First-principles data

PBEsol gives a neutral S-on-Pb antisite defect (site 1 of 7) in triclinic Pb7SSe2Te4 in P1 (28 atoms per supercell) an average displacement of first-nearest-neighbor atoms away from the defect site of -0.047 Å and a maximum atomic displacement in the host lattice of 0.347 Å.